Crystal  Symmetry  Case  Method  Remark  Result
2H-AlN  -  oxygen replacing nitrogen complexed with an aluminum monovacancy, q = 0, S = 1, approx. Cs point group  PBEsol on HSE06 geometries  -  net spin on all the Al atoms 0.04 electrons; net spin on all the N atoms 1.96 electrons; net spin on all the O atoms 0.00 electrons
diamond cubic Si  Fd-3m, No. 227  substitutional aluminum dopant complexed with interstitial oxygen, net charge 0, electron spin 1/2, roughly Cs local symmetry  DD-PBE0 on HSE06 geometries  this charge is never the stable one; probably depends on the cell's size; sensitive to the k-mesh  net spin on all the Al atoms 0.10 electrons; net spin on all the O atoms 0.02 electrons; net spin on all the Si atoms 0.88 electrons